formula, symmetry, case, functional, remark, result
HfTaNb4B8, #12, -, LDA, doubtful: it includes the strain energy of another functional's geometry, ΔH_f -0.88 eV atom⁻¹
Cs2Pt3Te4, #69, -, r2SCAN, -, ΔH_f -0.76 eV atom⁻¹
Sn4Ge6S2Te5Se3, #6, -, PBEsol, -, R(589 nm) 71.03 %; index of refraction n for 589 nm light 4.200; extinction coefficient k at 589 nm 5.563; index of refraction n for 193 nm light 1.104; extinction coefficient k at 193 nm 2.103
MnIrCoAl, #216, -, HSE06, -, magnetic moment 1.22 Bohr magnetons per atom
Zr2MoGe2, #127, -, PET-OMat-S (machine-learned potential), -, B_0 147 GPa
CdSnPSb, #24, "indium incorporated on the tin sublattice (In_Sn), substitution level 1/8", r2SCAN, -, energy of substitution -0.09 eV
molybdenite (MoS2), #194, "zinc incorporated on the molybdenum sublattice (Zn_Mo), substitution level 1/18", r2SCAN+D3(BJ), -, lattice constant a 3.187 Å; c-axis length 12.28 Å; ⟨d⟩ from the doped site to its 6 NNs 2.488 Å; relative change in mean atomic volume 0.595 %
SrMgPdSi2, #119, "platinum incorporated on the palladium sublattice (Pt_Pd), substitution level 1/5", PBEsol, -, density of electronic states g(E) within roughly 0.4 eV on either side of the Fermi level 0.347 states/eV per atom
Cu4Ga3AlSe8, P1, "neutral Se vacancy (site 7 of 8), 32-atom cell, from the pure elements", HSE06, doubtful: it includes the strain energy of another functional's geometry, energy of formation 3.08 eV
Tl2CO3, C2/m, "neutral Tl vacancy (4-fold site), 36-atom cell", r2SCAN, -, "avg. 1NN radial relaxation around the defect (+ outward, − inward) -0.006 Å; maximum displacement of a host atom from its unrelaxed position 0.326 Å"
Ba4P2O, #64, -, HSE06, -, calculated bandgap energy 1.62 eV
Zn4O3S(100) surface, #121, 11.9 Å thick layer, BLYP, -, conduction band minimum below the vacuum level 3.74 eV